Calculated properties

WIr3O8 (C2/m, No. 12), +1.5% (100) biaxial strain, out-of-plane dimension fixed / DFT-PBEsol / mean nearest-neighbour distance 1.979 Å / shortest O–neighbor distance in the first coordination shell 1.965 Å / maximum distance from O to its first-shell neighbors 2.068 Å
ZrNb4VN6 (P3m1, No. 156), 4 GPa / DFT-PBEsol / theoretical energy band gap 0.00 eV